rhenium molybdenum oxide Re3MoO12 [Pmmm]
functional: PBEsol
DOS near EF (about ±0.4 eV): 0.208 states/eV per atom

Ti3WAl2C2 [P3m1]
functional: HSE06
DOS near EF (about ±0.4 eV): 0.285 states/eV per atom

Ta2Co [I4/mcm], Pb substituting for Ta, 6.25% Pb
functional: vdW-DF3-opt2
DOS near EF (about ±0.4 eV): 0.951 states/eV per atom

6R-tantalum diselenide [R3m], substitutional phosphorus on the selenium site (site 1 of 4), 1-in-16 replacement
functional: rVV10
remark: doubtful: the cells may differ in a second way, such as a distortion that only some of them made, so their differences needn't come from the stated change
DOS near EF (about ±0.4 eV): 0.550 states/eV per atom

Ag3As2O8 [P-1], neutral O vacancy (site 1 of 4), 26-atom cell
functional: OFR2
DOS near EF (about ±0.4 eV): 0.339 states/eV per atom

Zr4PtGa3 intermetallic [Pmm2]
functional: r2SCAN
DOS near EF (about ±0.4 eV): 0.625 states/eV per atom

Pt2CuGa intermetallic [P4/mmm], substitutional gold on the platinum site, Au doping level: 25%
functional: LDA
DOS near EF (about ±0.4 eV): 0.260 states/eV per atom

ordered Hf0.2Ti0.8Te2 [P-3m1], neutral tellurium vacancy (site 5 of 5), 45 atoms per supercell
functional: rVV10
DOS near EF (about ±0.4 eV): 0.610 states/eV per atom

FeAuZn intermetallic [P4/nmm], substitutional nickel on the iron site, 1-in-8 replacement
functional: PBEsol
DOS near EF (about ±0.4 eV): 0.564 states/eV per atom
spin polarisation of the electronic states near the Fermi level: -13.81 %
total magnetic moment per cell: 14.89 Bohr magnetons
largest local spin magnetic moment μ_spin: 2.223 Bohr magnetons

AgAl intermetallic [P3m1], substitutional zinc on the aluminum site (site 1 of 3), Zn doping level: 16.7%
functional: HSE06
DOS near EF (about ±0.4 eV): 0.254 states/eV per atom

Ni2CuAl3 intermetallic [P21/m], neutral nickel vacancy (site 1 of 2), 24 atoms per supercell
functional: r2SCAN
DOS near EF (about ±0.4 eV): 0.291 states/eV per atom

InBPAs [Pmm2], neutral boron vacancy, 32 atoms per supercell
functional: r2SCAN+D3(BJ)-ATM+SOC
DOS near EF (about ±0.4 eV): 0.243 states/eV per atom

α-tantalum hemicarbide [P-3m1]
functional: HSE12s
DOS near EF (about ±0.4 eV): 0.204 states/eV per atom

PtCu2Al2 intermetallic [P3m1]
functional: LDA
DOS near EF (about ±0.4 eV): 0.339 states/eV per atom

molybdenum vanadium platinum selenide MoVPt2Se8 [P2]
functional: PBEsol+SOC
DOS near EF (about ±0.4 eV): 0.401 states/eV per atom
largest local spin magnetic moment μ_spin: 0.904 Bohr magnetons
largest magnitude of the atomic orbital moment μL: 0.010 Bohr magnetons

HfNbZr2Ti4As4 [Amm2]
functional: HSE06
DOS near EF (about ±0.4 eV): 0.428 states/eV per atom
Γ-point frequency of the computational cell's topmost phonon branch: 376.8 cm⁻¹
ΔH_mix relative to HfZrTi2As2 (Cmcm) and NbZrTi2As2 (Cmcm): -4.249 meV atom⁻¹